[DFT-r2SCAN] Al₃₁ZnAs₃₁Po (R3m, no. 160): Debye sound velocity = 3.71 km s⁻¹, fastest elastic wave speed in any crystal direction = 6.23 km s⁻¹, minimum sound velocity over all directions = 2.77 km s⁻¹, polycrystalline acoustic impedance = 22.6 MRayl, κ_min (Cahill, 300 K) = 0.78 W/m·K
[DFT-r2SCAN] TaGaO₄ (I4₁md, no. 109): Debye sound velocity = 4.06 km s⁻¹, fastest elastic wave speed in any crystal direction = 7.53 km s⁻¹, minimum sound velocity over all directions = 2.59 km s⁻¹, polycrystalline acoustic impedance = 55.1 MRayl, κ_min (Cahill, 300 K) = 1.30 W/m·K
[DFT-r2SCAN] Zn2As2O7 (Fdd2): Debye sound velocity = 3.20 km s⁻¹, fastest elastic wave speed in any crystal direction = 7.18 km s⁻¹, minimum sound velocity over all directions = 2.59 km s⁻¹, polycrystalline acoustic impedance = 27.1 MRayl, κ_min (Cahill, 300 K) = 1.03 W/m·K
[r²SCAN+U] Sn₇TiPaCr₈As₇O₄₈ (C2, no. 5): Debye sound velocity = 4.69 km s⁻¹, fastest elastic wave speed in any crystal direction = 8.82 km s⁻¹, minimum sound velocity over all directions = 2.84 km s⁻¹, polycrystalline acoustic impedance = 47.8 MRayl, κ_min (Cahill, 300 K) = 1.43 W/m·K
[DFT-r2SCAN] Zr₃C₂Te (P6₃/mmc, no. 194) (remark: metallic, and in good metals electrons carry most of the heat): Debye sound velocity = 4.35 km s⁻¹, fastest elastic wave speed in any crystal direction = 6.67 km s⁻¹, minimum sound velocity over all directions = 3.76 km s⁻¹, polycrystalline acoustic impedance = 47.3 MRayl, κ_min (Cahill, 300 K) = 1.06 W/m·K
[DFT-r2SCAN] Ir₂Mo (P2₁/m, no. 11): Debye sound velocity = 3.72 km s⁻¹, fastest elastic wave speed in any crystal direction = 6.16 km s⁻¹, minimum sound velocity over all directions = 3.19 km s⁻¹, polycrystalline acoustic impedance = 107.5 MRayl, κ_min (Cahill, 300 K) = 1.02 W/m·K
[r²SCAN+rVV10] Sc5N7 (P4/mmm) (remark: metallic, and in good metals electrons carry most of the heat): Debye sound velocity = 3.62 km s⁻¹, fastest elastic wave speed in any crystal direction = 10.05 km s⁻¹, minimum sound velocity over all directions = 1.76 km s⁻¹, polycrystalline acoustic impedance = 27.2 MRayl, κ_min (Cahill, 300 K) = 1.26 W/m·K
[DFT-r2SCAN] Ta₇La₇LiIO₃₂ (P1, no. 1): Debye sound velocity = 3.17 km s⁻¹, fastest elastic wave speed in any crystal direction = 6.21 km s⁻¹, minimum sound velocity over all directions = 2.22 km s⁻¹, polycrystalline acoustic impedance = 39.2 MRayl, κ_min (Cahill, 300 K) = 0.96 W/m·K